Computed values

DFT-PBEsol predicts that GdBr2I (Cmcm, #63) has a magnetic moment of 1.75 μ_B/atom.

DFT-r2SCAN predicts that KCoO2 (P4/nmm) (-1% biaxial strain in the (001) plane) (remark: not the ground state) has a magnetic moment of 1.00 μ_B/atom.

DFT (LDA) gives Ba2FeO3 (Immm, #71) a magnetic moment of 0.49 μ_B/atom.

DFT-PBEsol predicts that B19 TiAu martensite (+1.5% biaxial strain parallel to (001), zero out-of-plane strain) has a magnetic moment of 0.28 μ_B/atom.